At the PET-OMat-S (machine-learned potential) level, the (10-10) surface of Sc6RuGa2 (P-62m) (6.6 Å film) shows a surface energy per unit area of 1.13 J/m2.
According to PBEsol, LiTl₂GaF₆(112̄0) (P3̄m1) (11.7 Å thick film) has a surface energy per unit area of 0.10 J/m2.